Calculations on the (11-20) wurtzite indium antimonide surface (4.7 Å thick film) with DFT-r2SCAN yield an average distance from each atom to its closest neighbor of 2.788 Å, a film thickness measured between the outermost atomic centers of 2.912 Å and a shortest interatomic distance d_min of 2.788 Å.